First-principles data

Cr3VO7(OH) (space group Pm) by r²SCAN -> largest atomic moment 2.20 μB, magnetisation 0.79 T, size of the spin polarisation at Fermi level 100 %, lead of parallel spins over the best other order 34 meV per magnetic atom